At the RPBE//rev-vdW-DF2 level, the reaction Al(EtCp)(CH3)2* → Al(CH3)2* + (EtCp)* on Al/Ni-terminated NiAl(110) (remark: no saddle was found on the path; the top lies below the separated reactants or products) shows an apparent barrier along the proposed path, referenced to the gas-phase reactant of 0.81 eV.
At the HSE06 on r2SCAN geometries level, an O atom (neighbours Zn at 1.96 Å (which has 3 O), Zn at 2.07 Å (5 O), In at 2.11 Å (5 O), Zn at 2.16 Å (5 O), In at 2.63 Å (6 O); 2.66 Å from the defect) at interstitial H (charge -1; as H on metal; nearest metals Zn at 1.7 Å, Zn at 1.7 Å, Zn at 2.7 Å, In at 2.9 Å and Zn at 3.0 Å) in amorphous In-Ga-Zn-O (In:Ga:Zn = 1:1:2) (remark: such values missed their lab check; a learned potential made the glass; usually not the lowest form at this charge) shows a ¹⁷O quadrupolar coupling constant C_Q of -1.16 MHz and a quadrupolar asymmetry of 0.49.